Simulation summary

When YSc3O6 (yttrium scandium oxide) (No. 206) is calculated with PBE0, the calculated E_gap is 6.19 eV.

When SbTe2F6 (No. 2) is calculated with HSE06 hybrid DFT, the calculated E_gap is 1.18 eV.

When Pr3Re2O9 (praseodymium rhenium oxide) (No. 2) is calculated with HSE06 hybrid DFT (remark: 4f levels left out), the calculated E_gap is 1.22 eV.

We ran r2SCAN+rVV10 on SrTiSi2O7 (No. 14) and found that its calculated E_gap is 3.60 eV.

We ran an optimally tuned hybrid with spin-orbit coupling on CsAgHfSe3 (cesium silver hafnium selenide) (No. 63) and found that its calculated E_gap is 1.45 eV.

When Pb24Ti7SiO40 (P1) is calculated with r2SCANh, the calculated E_gap is 3.59 eV.

When La7Mo7O30 (R-3) is calculated with r2SCAN+U, the calculated E_gap is 1.07 eV.

When KLuO2 (potassium lutetium oxide) (No. 166) is calculated with HSE06 hybrid DFT, the calculated E_gap is 5.55 eV.